DFT results

formula & symmetry & system & theory & electron affinity χ [eV] \\
\hline
BaScO$_2$I(100) surface & Cmcm & 9.1 Å thin film & PBEsol & 4.05 \\